Simulation summary

clean Mo(110), surface Mo atom (bonded to 10 Mo, and to O and N of the adsorbate; 0.1 Å above the adsorbate-free surface's top heavy atom) beside reacted N2O (split into N2 (on Mo) and O (on Mo)), adsorbate coverage of 0.89 per nm² by r2SCAN on r2SCAN+rVV10 geometries (remark: other products may be lower) -> Bader atomic charge q(Mo) in the electronic ground state 0.62 e, q_Bader(Mo) with the core hole (hole charge included) 0.18 e